DFT results

RPBE on r2SCAN+rVV10 geometries run on single Na adatom on freestanding graphene with a divacancy passivated by 4 H atoms, one per edge atom (remark: not checked against measurements) finished: barrier to pass through the sheet from where it lands = 1.80 eV
r2SCAN+rVV10 run on one Ta atom on a free-standing trigonal-prismatic (1H) MoSe₂ monolayer missing one Se atom from its upper face (remark: not checked against measurements; the path crosses beside the opening; from below, a trap on the path costs more to leave; assumes that the spin changes freely) finished: barrier to pass through the sheet from where it lands (from above) = 4.16 eV, barrier to pass through the sheet from where it lands (from below) = 0.03 eV
rev-vdW-DF2 on r2SCAN+rVV10 geometries run on one Au atom adsorbed on a freestanding 1H-MoS₂ monolayer bearing one upper-surface V_S, at 2% biaxial tension (remark: not checked against measurements) finished: barrier to pass through the sheet from where it lands (from above) = 5.28 eV, barrier to pass through the sheet from where it lands (from below) = 3.21 eV
HSE06+rVV10 on r2SCAN+rVV10 geometries run on one Cr atom on free-standing monolayer 1T-PtSe2 with one Se vacancy in the upper face (remark: not checked against measurements) finished: barrier to pass through the sheet from where it lands (from above) = 2.15 eV, barrier to pass through the sheet from where it lands (from below) = 0.31 eV
RPBE on r2SCAN+rVV10 geometries run on isolated W atom on substrate-free 1H-MoS₂ single layer with a same-side S vacancy pair on nearest-neighbour sites of the upper face (remark: not checked against measurements; from below, a trap on the path costs more to leave; assumes that the spin changes freely; leaving the opening costs more) finished: barrier to pass through the sheet from where it lands (from above) = 2.89 eV, barrier to pass through the sheet from where it lands (from below) = 0.02 eV
RPBE on r2SCAN+rVV10 geometries run on single Ni atom on free-standing monolayer 1H-WS₂ with a single W vacancy (remark: not checked against measurements; leaving the opening costs more) finished: barrier to pass through the sheet from where it lands = 0.09 eV
RPBE on r2SCAN+rVV10 geometries run on single Pb atom on free-standing pristine h-BN monolayer (remark: not checked against measurements; assumes that the spin changes freely) finished: barrier to pass through the sheet from where it lands = 9.82 eV
r2SCAN+rVV10 run on one gold atom on free-standing graphene with a single carbon vacancy whose 3 rim atoms are replaced by nitrogen (remark: not checked against measurements) finished: barrier to pass through the sheet from where it lands = 3.61 eV
HSE06+rVV10 on r2SCAN+rVV10 geometries run on one Pt atom on a free-standing octahedral (1T) HfSe₂ monolayer missing one Se atom from the upper face and a nearest Se atom from the lower face (remark: not checked against measurements; may not be converged; the empty opening is metastable; leaving the opening costs more) finished: barrier to pass through the sheet from where it lands = 0.96 eV
rev-vdW-DF2 on r2SCAN+rVV10 geometries run on single Ca atom on free-standing ML 1H-WS₂ with one empty S column (remark: not checked against measurements) finished: barrier to pass through the sheet from where it lands = 7.07 eV
rev-vdW-DF2 on r2SCAN+rVV10 geometries run on one Ta atom on a free-standing octahedral (1T) ZrS₂ monolayer missing one S atom from the upper face and a nearest S atom from the lower face (remark: not checked against measurements; the empty opening is metastable; a trap on the path costs more to leave) finished: barrier to pass through the sheet from where it lands = 1.26 eV
r2SCAN+rVV10 run on single Fe atom on freestanding pristine monolayer 1H-WSe₂ (remark: not checked against measurements; the saddle is unconfirmed; assumes that the spin changes freely) finished: barrier to pass through the sheet from where it lands = 0.80 eV
RPBE on r2SCAN+rVV10 geometries run on lone nickel (Ni) atom on free-standing pristine monolayer 1H-MoS₂, lattice stretched 4% in both in-plane directions (remark: not checked against measurements) finished: barrier to pass through the sheet from where it lands = 2.31 eV
RPBE on r2SCAN+rVV10 geometries run on one Ru atom on free-standing pristine monolayer 1H-WSe2, at 2% biaxial tension (remark: not checked against measurements; a trap on the path costs more to leave) finished: barrier to pass through the sheet from where it lands = 0.96 eV
r2SCAN+rVV10 run on one manganese atom on free-standing graphene with a single carbon vacancy whose 3 rim atoms are replaced by nitrogen (remark: not checked against measurements; assumes that the spin changes freely; leaving the opening costs more) finished: barrier to pass through the sheet from where it lands = 2.46 eV
r2SCAN+rVV10 run on single Au atom on free-standing ML 1H-MoSe₂ with one empty Se column (remark: not checked against measurements) finished: barrier to pass through the sheet from where it lands = 2.25 eV
HSE06+rVV10 on r2SCAN+rVV10 geometries run on one Bi atom on free-standing monolayer 1H-MoS2 with one Mo vacancy (remark: not checked against measurements; a trap on the path costs more to leave; assumes that the spin changes freely; leaving the opening costs more) finished: barrier to pass through the sheet from where it lands = 1.02 eV
RPBE on r2SCAN+rVV10 geometries run on one Al atom on free-standing monolayer 1H-MoSe2 with a vacancy of one Mo and three of its Se neighbours (cut from the upper face) (remark: not checked against measurements; leaving the opening costs more; this method shows no barrier at that structure) finished: barrier to pass through the sheet from where it lands (from below) = -0.03 eV
r2SCAN+rVV10 on rev-vdW-DF2 geometries run on single Nb atom on freestanding pristine monolayer 1H-TaS₂ (remark: not checked against measurements; noisy, as this method makes the sheet falsely magnetic) finished: barrier to pass through the sheet from where it lands = 3.23 eV
HSE06+rVV10 on r2SCAN+rVV10 geometries run on single Ta atom on free-standing monolayer 1H-MoTe₂ with a single Mo vacancy (remark: not checked against measurements; a trap on the path costs more to leave; leaving the opening costs more) finished: barrier to pass through the sheet from where it lands = 0.01 eV
rev-vdW-DF2 on r2SCAN+rVV10 geometries run on Ag adatom on free-standing graphene with a divacancy (remark: not checked against measurements; a trap on the path costs more to leave; leaving the opening costs more) finished: barrier to pass through the sheet from where it lands = 0.20 eV
RPBE on r2SCAN+rVV10 geometries run on one Ag atom on a free-standing octahedral (1T) TiS₂ monolayer missing one S atom from the upper face and a nearest S atom from the lower face (remark: not checked against measurements; the empty opening is metastable) finished: barrier to pass through the sheet from where it lands = 1.26 eV
r2SCAN+rVV10 on rev-vdW-DF2 geometries run on one Ru atom on free-standing pristine monolayer 1H-NbS2 (remark: not checked against measurements; noisy, as this method makes the sheet falsely magnetic) finished: barrier to pass through the sheet from where it lands = 2.16 eV, barrier to pass through the sheet from its deepest site = 3.14 eV
rev-vdW-DF2 on r2SCAN+rVV10 geometries run on lone aluminum atom on a free-standing one-layer 1T-ZrS₂ membrane with one missing S atom in the top face (remark: not checked against measurements) finished: barrier to pass through the sheet from where it lands (from above) = 1.71 eV, barrier to pass through the sheet from where it lands (from below) = 1.57 eV
RPBE on r2SCAN+rVV10 geometries run on one Fe atom on free-standing pristine monolayer InSe (remark: not checked against measurements; may not be converged; a trap on the path costs more to leave; assumes that the spin changes freely) finished: barrier to pass through the sheet from where it lands = 0.36 eV
r2SCAN+rVV10 run on single Ti adatom on a free-standing pristine 1T-ZrS₂ monolayer (remark: not checked against measurements; assumes that the spin changes freely) finished: barrier to pass through the sheet from where it lands = 2.89 eV
r2SCAN+rVV10 on rev-vdW-DF2 geometries run on single Pd atom on free-standing ML 1H-NbS₂ with one empty S column (remark: not checked against measurements; noisy, as this method makes the sheet falsely magnetic) finished: barrier to pass through the sheet from where it lands = 1.44 eV
HSE06+rVV10 on r2SCAN+rVV10 geometries run on one strontium atom on an unsupported, defect-free monolayer of GaS (remark: not checked against measurements; a trap on the path costs more to leave) finished: barrier to pass through the sheet from where it lands = 3.01 eV
r2SCAN+rVV10 run on K adatom on freestanding h-BN monolayer with one B vacancy and 3 O substituents on its rim (remark: not checked against measurements) finished: barrier to pass through the sheet from where it lands = 6.26 eV
HSE06+rVV10 on r2SCAN+rVV10 geometries run on lone calcium atom on a free-standing one-layer h-BN membrane with a 21.8° pentagon/heptagon tilt grain boundary of the N-N bonded type (remark: not checked against measurements) finished: barrier to pass through the sheet from where it lands (from above) = 3.38 eV, barrier to pass through the sheet from where it lands (from below) = 4.23 eV
rev-vdW-DF2 on r2SCAN+rVV10 geometries run on lone silver (Ag) atom on free-standing pristine monolayer 1H-WSe₂, lattice stretched 2% in both in-plane directions (remark: not checked against measurements) finished: barrier to pass through the sheet from where it lands = 3.51 eV
r2SCAN+rVV10 run on one Sr atom on suspended single-layer 1H-MoS₂ with a vacancy cluster of one Mo plus three nearest-neighbour S atoms, cut from the top face (remark: not checked against measurements; leaving the opening costs more) finished: barrier to pass through the sheet from where it lands (from above) = 2.11 eV, barrier to pass through the sheet from where it lands (from below) = 2.19 eV